Computed values

## La6YSe8 (Fm-3m)
DFT-LDA results
formation energy per atom: -2.0 eV atom⁻¹

## UPdSb2 (P4/nmm), biaxial ε∥ = +2%, (001) plane
HSE06 hybrid DFT results
remark: doubtful: the cells may be in different spin or electronic states, so their differences needn't come from the stated change
near-Fermi-level density of states (DOS, window half-width ≈ 0.4 eV): 0.461 states/eV per atom
max. atomic spin moment ms: 2.408 μB

## Ba2GeSe4 (P21/m), +3% (100) biaxial strain, out-of-plane dimension fixed
HSE06 hybrid DFT results
theoretical minimum vertical band gap: 2.523 eV

## Hf2ZrV3N6 (P-62m)
MS-B86bl results
formation energy per atom: -1.0 eV atom⁻¹

## MoO2 (Pbcn)
DFT-LDA results
near-Fermi-level density of states (DOS, window half-width ≈ 0.4 eV): 0.407 states/eV per atom

## FeCo2Ge (P4/mmm)
MACE-MPA-0 (machine-learned potential) results
bulk modulus K: 202 GPa

## MgHg4S2Se3 (R3m), on the lattice of MgCd4S2Se3
TPSS results
theoretical energy gap: 0.0 eV

## Mg2Zn3Se2O3 (P1)
HSE06 hybrid DFT results
theoretical minimum vertical band gap: 2.240 eV
hole eff. mass (directional harmonic avg.): 2.086 m₀